Simulation summary

Crystal; Symmetry; System; Functional; Remark; Result
the gas-phase dissociative electron attachment e⁻ + AlH2(PH3) → AlH(PH3) + H⁻; -; -; ωB97M-V//ωB97X-D3(BJ); not checked against measurements; 0 K thermochemical limit for the reaction 1.46 eV
gas-phase reaction W(nPr)Cl5 → WCl5 + nPr; -; -; a collision-limit estimate on CCSD(T)//PBE0-D3(BJ); "not checked against measurements; spin-orbit coupling is treated only roughly"; "upper bound on log10(k∞/s⁻¹) at 200 °C 8.3; upper bound on log10(k∞/s⁻¹) at 300 °C 10.3; upper bound on log10(k∞/s⁻¹) at 400 °C 11.7"
N-doped amorphous In-Ga-O (one N_O, In:Ga = 3:1); -; oxygen position formerly bound to gallium (1.82 Å) and indium (2.23, 2.24 Å), electron chemical potential at the CBM, atomic references ½N2 and ½O2; HISS; "a learned potential made the glass; not checked against measurements, and a related check on crystals missed; a single hole may be bound too weakly; one site in one model"; defect formation energy, q = 0 4.53 eV
cyclo[CH(SiI)CHCHCHCH]* → Cp(ads) + SiI* on the Co/Si-terminated (100) surface of CoSi; -; -; rev-vdW-DF2; not checked against measurements; reaction energy for separately adsorbed reactants and products 0.18 eV
amorphous-phase InGaZnO4; -; "O atom (bonded to 1 In, 1 Ga and 2 Zn; to 1 In, 1 Ga and 1 Zn without the defect; 2.54 Å from the defect) at interstitial H (charge -1; as H on metal; nearest metals Zn at 1.6 Å, Ga at 1.7 Å, Zn at 3.0 Å, Zn at 3.2 Å and Ga at 3.3 Å)"; HSE06 on r²SCAN geometries; "such values missed their lab check; a learned potential made the glass; usually not the lowest form at this charge"; electric quadrupole coupling constant C_Q of the O-17 nucleus 3.64 MHz
diamond cubic Si; Fd-3m; N on Si's site next to N on Si's site, in its lowest form at each charge; DFT-HSE06; -; "V_rel (q = 0) -39.9 Å³; rate of change of formation energy with (001) in-plane biaxial tensile strain at charge 0 307 meV/%; rate of change of the formation energy with uniaxial-stress tensile strain along [110], q = 0, lowest value over orientations 25 meV/%; strain derivative of the defect formation energy for uniaxial stress along [110] (tensile strain positive), charge state 0, maximum over defect orientations 262 meV/%"
free pair of neutral cobalt and thallium atoms; -; lowest electronic state identified; scalar-relativistic r²SCAN; -; "excitation energy from the lowest to the next electron configuration found at 0.35 Å 0.09 eV; excitation energy from the lowest to the next electron configuration found at 0.4 Å 0.33 eV; excitation energy from the lowest to the next electron configuration found at 0.45 Å 0.51 eV; excitation energy from the lowest to the next electron configuration found at 0.8 Å 0.21 eV; excitation energy from the lowest to the next electron configuration found at 0.9 Å 0.46 eV; excitation energy from the lowest to the next electron configuration found at 1 Å 0.36 eV"
aqueous cleavage of the B-O bond of [B(OH)F2-OSiH3]⁻ (a cluster model of borosilicate glass) by H3PO4; -; 3 extra explicit H2O, [etchant] = 1 M, dissociative mechanism; r²SCAN-D4/SMD//B3LYP-D4; this method missed its lab check; "reactant-complex free energy at 25 °C, referenced to the free reactants -2.8 kJ mol⁻¹; Gibbs energy of the first transition state relative to the separated reactants (B-O breaks and H transfer, 25 °C) 46.6 kJ/mol; ΔG of INT relative to isolated reactants at 25 °C (bond broken, vacated site empty) 42.1 kJ mol⁻¹; Gibbs free energy of the product complex relative to the separated reactants at 25 °C -2.4 kJ mol⁻¹"
methylated amorphous SiO2 as a model for SiOCH, with 2.8 Si–CH3 nm⁻² and 1.4 OH nm⁻²; -; (3-aminopropyl)triethoxysilane adsorbed, 1.45 nm² surface unit cell; transition-state theory on HSE06-D3(BJ)//r²SCAN+rVV10; "not checked against measurements; one patch of a glass that a learned potential made; the slab may have a lower form"; "Arrhenius activation energy of molecular desorption at 250 °C 1.42 eV; lg(k_des/s⁻¹), molecular desorption, T = 150 °C 4.0; lg(k_des/s⁻¹), molecular desorption, T = 250 °C 7.2; lg(k_des/s⁻¹), molecular desorption, T = 350 °C 9.4; lg(k_des/s⁻¹), molecular desorption, T = 450 °C 11.0"
MoSi2; I4/mmm; Zr on Mo's site; r²SCAN + defect scattering theory; "not checked against measurements; only the initial slope, as a whole at.% may add far less; may not be converged with the cell's size"; "Δρ_0,avg/c in the dilute limit 98.3 μΩ cm per at.%; dρ_0,a/dc (c → 0) 126 μΩ cm per at.%; Δρ_0,c per at.% in the dilute limit 42.0 μΩ cm per at.%"
surface-hydroxylated m-HfO2(-111) (2.3 OH_t and 2.3 OH_br per nm²); -; "Hf atom (in Br2Hf; bonded to 2 Br, and to 3 O of the surface) of the adsorbed product of the step O-H* + O-HfBr3* → (O)2HfBr2* + HBr (earlier: HfBr4 binds at O-H and loses Br as HBr), 0.76 nm⁻² coverage"; HSE06 ΔSCF on r²SCAN+rVV10 geometries; "its lab check passed, but had no case like this; its calibration, in a metal, may not carry over; the product may have lower forms; less sure for a transition metal in a compound"; Hf 4f7/2 binding energy (referenced to the vacuum level of the adsorbate-free surface, calibrated to one measured line) 21.23 eV
a-In–Ga–Zn–O with cation ratio In:Ga:Zn = 5:1:3; -; O atom (bonded to 4 In at 2.15 to 2.30 Å), quenched structure 1, no defects; r²SCAN with semicore states; "such values missed their lab check; a learned potential made the glass"; electric quadrupole coupling constant C_Q of the O-17 nucleus 2.62 MHz